Computed values

[r2SCAN+rVV10] hydroxylated monoclinic HfO₂(001), with 7.6 bridging OH per nm², after replacing 5.7 OH per nm² by F, 1.05 nm² cell: mean Bader charge before modification of surface Hf bonded to 1 F of the added atoms = 2.70 e, final-state mean Bader charge of surface hafnium bonded to 1 added F = 2.73 e, dbb(Hf–O), mean over intact back bonds, before modification, surface Hf bonded to 1 added F = 2.123 Å, mean d(Hf–O) of intact back bonds, post-modification, surface Hf with 1 added F = 2.121 Å